We ran HSE12s on GeSb2Te4 (R3m) (-2% biaxial strain in the (0001) plane) and found that its calculated Eg is 0.19 eV.
We ran DFT-LDA on spinel CdAl2O4 (shear strain of +4.5% between the [110] and [001] directions) and found that its orientationally averaged electronic relative permittivity εr,∞ is 3.731 and its n∞ (orientational average) is 1.932.